1. non-crystalline SiO2 carrying 4.1 fluorine atoms per nm² of surface, Cl atom (bonded to Hf; one of 4 alike) of intact adsorbed HfCl4, surface concentration Γ = 0.69 nm⁻²: r2SCAN+rVV10 (remark: one small patch, and a learned potential made the glass; the surface is metastable, as it has a lower form) bonded Cl–Hf distance 2.30 angstrom, z − z(top heavy atom of the adsorbate-free surface) 1.0 angstrom